Calculated properties

[r²SCAN+rVV10] Si(110) surface with each topmost Si atom bonded to one H atom, etch step (*Si)(*SiH)2SiCl + HCl(g) → (*Si)(*SiH)SiCl2 + *SiH2 (HCl breaking the Si-Si chain bond), A_cell = 1.25 nm²: change in the cell's outward dipole (at the transition state, from the surface before the step) = -0.50 e Å, Hirshfeld charge of the reacting Cl atom (at the transition state) = -0.29 e, Hirshfeld charge of the reacting H atom (at the transition state) = -0.05 e, change in the cell's outward dipole (with the products adsorbed, from the surface before the step) = -0.08 e Å
[r²SCAN+rVV10] Si0.5Ge0.5(100), with OH on each dimer's Si and H on its Ge, on alternate sides of the row, etch step (*Ge)(*GeH)(*Si)Si(OH) + HF(g) → (*Ge)(*GeH)SiF(OH) + *SiH (HF breaking the Si-Si back bond), at the Si that starts bonded to O at 1.66, Si at 2.36, Ge at 2.40 and Ge at 2.47 Å, whose 2.36 Å bond breaks, 1.22 nm² cell (remark: one random arrangement of the alloy): change in the cell's outward dipole (at the transition state, from the surface before the step) = -0.10 e Å, Hirshfeld charge of the reacting F atom (at the transition state) = -0.23 e, Hirshfeld charge of the reacting H atom (at the transition state) = 0.00 e, change in the cell's outward dipole (with the products adsorbed, from the surface before the step) = -0.09 e Å